Calculated properties

We ran r²SCAN+rVV10 on Mn2GeSe4 in I-42m, no. 121 (at 600 K) and found that its frequency at 50% cumulative lattice thermal conductivity is 32 1/cm and its frequency at 90% cumulative lattice thermal conductivity is 80 1/cm.